First-principles data

Formula; Case; Method; Remark; Result
amorphous SiO2 surface with 4.1 OH groups per nm²; band of the antisymmetric Si-O stretch of O bonded to two Si (one mode per cell) at the reacting site after the step O-H* + SiCl4 → O-SiCl3* + HCl, 1.5 nm² cell; rev-vdW-DF2; "not checked against measurements; one small patch, and a learned potential made the glass; the product may have lower forms"; infrared intensity I_⊥ (per cell, field perpendicular to the surface plane) 210 km/mol
Si(100)-(2×1), with one H on each dimer atom; "band of the Si-C stretch of CH2 bonded to C and Si (mixed with the skeletal bend at Si bonded to C, two Cl and Si; one mode per cell) at the reacting site after the step Si-H* + Si(nPr)Cl3 → Si-Si(nPr)Cl2* + HCl, 1.2 nm² cell"; rev-vdW-DF2; "not checked against measurements; the product may have lower forms"; infrared intensity I_⊥ (per cell, field perpendicular to the surface plane) 6.9 km/mol
β-Si3N4(0001) with 6.0 NH2 and 6.0 NH per nm²; band of the scissor of NH2 bonded to Si (one mode per cell) at the reacting site before the step N-H* + SiH2I2 → N-SiH2I* + HI, 1.5 nm² cell; DFT-PBEsol; not checked against measurements; infrared intensity I_⊥ (per cell, field perpendicular to the surface plane) 29 km/mol
hydroxylated monoclinic HfO2(-111) with terminal and bridging OH densities of 2.3 and 2.3 nm⁻² respectively; "band of the torsion of OH bonded to Hf (mixed with the Hf-O stretch of OH bonded to Hf; one mode per cell) at the reacting site before the step O-H* + SiMe3Cl → O-SiMe3* + HCl, 1.3 nm² cell"; DFT-PBEsol; not checked against measurements; infrared intensity I_⊥ (per cell, field perpendicular to the surface plane) 39 km/mol
hydroxylated α-Al2O3(0001) with a bridging OH density of 15.3 nm⁻²; "band of the O-H stretch of hydrogen-bonded OH bonded to two Al (the highest in wavenumber of 4 such; one mode per cell) at the reacting site before the step O-H* + O-MoF5* → (O)2MoF4* + HF (earlier: MoF6 binds at O-H and loses F as HF), 1.4 nm² cell"; DFT-PBEsol; "not checked against measurements; rough, from few k-points"; IR intensity per cell summed over both in-plane directions 90 km/mol
clean AlAs(110); "band of the bend of AsH bonded to three Al (the higher in wavenumber of 2 such; one mode per cell) at the reacting site after the step AsH2C(CH3)3(g) → AsHC(CH3)3* + H* (at two bonded surface atoms (bare Al and bare As)), 1.4 nm² cell"; rev-vdW-DF2; "not checked against measurements; the product may have lower forms"; infrared intensity I_⊥ (per cell, field perpendicular to the surface plane) 0.0 km/mol
AlN(10-10) with all Al on-top sites singly occupied by NH2 and all N on-top sites by H; "band of the N-C stretch of CH3 bonded to N (mixed with the N-C stretch of CH2 bonded to C and N; skeletal bend at Hf bonded to five N; the highest in wavenumber of 3 such; one mode per cell) at the reacting site after the step N-H* + Hf(NEtMe)4 → N-Hf(NEtMe)3* + HNEtMe, 0.9 nm² cell"; DFT-PBEsol; "not checked against measurements; the product may have lower forms"; infrared intensity I_⊥ (per cell, field perpendicular to the surface plane) 1.9 km/mol
Ge(100)-(2×1) with the dangling bond of each dimer atom saturated by H; band of the bend of GeH bonded to three Ge (16 modes per cell), 1.3 nm² cell; r²SCAN+rVV10; "not checked against measurements; this method's intensities are noisy on Si and Ge, and weak ones by twofold or more"; infrared intensity I_⊥ (per cell, field perpendicular to the surface plane) 0.6 km/mol